a-InGaZnO₄ at a low density of 4.75 g/cm³, In atom (with a share of the trapped electrons; neighbours O at 2.04, 2.19, 2.32 and 2.40 Å; nearest metal In at 2.90 Å; 5.04 Å from the defect) at an O vacancy holding one H (charge -1; as H on metal; the missing O was bonded to 3 In; nearest metals In at 2.0 Å, In at 2.2 Å, In at 2.3 Å, Ga at 3.2 Å and Zn at 3.6 Å) by HSE06 on r2SCAN geometries (remark: such values missed their lab check, which had only other elements; a learned potential made the glass; it may ionize in a larger cell; metals trap two of the electrons, and in HSE06 such forms are almost never as stable as charge +1) → quadrupole coupling C_Q of ¹¹⁵In -407 MHz, field-gradient asymmetry η 0.69
a-SiO₂ (4.1 OH/nm²), reaction O-[C4H12NSi]* + Hf(MeCp)2Me2 → O-Hf(MeCp)2Me* + [C4H12NSi]Me (Hf(MeCp)2Me2 = dimethylbis(methylcyclopentadienyl)hafnium) at a full inhibitor layer of bis(dimethylamino)dimethylsilane (bound by SiMe2(NMe2)2 + H* → SiC4H12N* + C2H7N; 2.1 per nm²), less one molecule per cell,, in-plane cell area 1.45 nm², pressure of the gas 10 Pa by transition-state theory on r2SCAN+rVV10 (remark: not checked against measurements; a higher saddle may lie on the way; from a constrained structure, not a true saddle; one patch of a glass that a learned potential made; the reference layer relaxed to a lower form; the slab has a lower form; the true top may be higher; with estimated vibrations) → log10 of the net rate per site in s⁻¹, ignoring competing reactions (150 °C) -26.5, log10 of the net rate per site in s⁻¹, ignoring competing reactions (250 °C) -21.9, log10 of the net rate per site in s⁻¹, ignoring competing reactions (350 °C) -18.8